2×1 reconstruction of Si(100) saturated with one H per dimer atom, compared against amorphous SiO2 carrying 4.1 OH per nm², initial uptake of HfCl4 after the inhibitor butylphosphonic acid (100 Pa; a layer with a one-molecule gap in each cell wherever it stays), precursor pressure at the surface 10 Pa by transition-state theory on r2SCAN+rVV10 (no better than guessing on published processes) (remark: this method missed its lab check on sticking probabilities; first steps on ideal surfaces, not a film's selectivity; one patch of a glass that a learned potential made; the limits are for a further step that takes 1 s or no time; the slab has a lower form; this approach missed its lab check on selectivity; uptake on SiO2 may be too high) → lower bound for the base-10 logarithm of the ratio of uptake rates on H-passivated Si versus SiO2 at 150 °C -20.1, lower bound for the base-10 logarithm of the ratio of uptake rates on H-passivated Si versus SiO2 at 250 °C -17.1, lower bound for the base-10 logarithm of the ratio of uptake rates on H-passivated Si versus SiO2 at 350 °C -15.0, upper limit of log10 selectivity (ratio of uptake rates) for H-terminated Si over SiO2 at 150 °C -13.7, upper limit of log10 selectivity (ratio of uptake rates) for H-terminated Si over SiO2 at 250 °C -11.9, upper limit of log10 selectivity (ratio of uptake rates) for H-terminated Si over SiO2 at 350 °C -10.7